Computed values

crystal; theory; result
a Σ5(210) grain boundary in Co with N in hole 1, in a 2-fold cell; PET-OMATPES (a learned potential); "segregation energy per defect -0.529 eV; boundary energy 1.21 J/m²; excess volume 0.380 Å"
S-doped Cu Σ27(115) grain boundary (open substitutional site); PET-MAD (a learned potential); "segregation energy per defect 0.0173 eV; boundary energy 0.794 J/m²; excess volume 1.25 Å"
Σ5(310) GB in W with interstitial C at site 1; r2SCAN (relaxing); "segregation energy per defect -2.79 eV; boundary energy -0.403 J/m²; excess volume 0.414 Å; specific resistance 2.276 fΩ m²"
Σ5(310) GB in Co with interstitial Si at site 1; PET-OMATPES (a learned potential); "segregation energy per defect -0.655 eV; boundary energy 0.909 J/m²; excess volume 0.637 Å"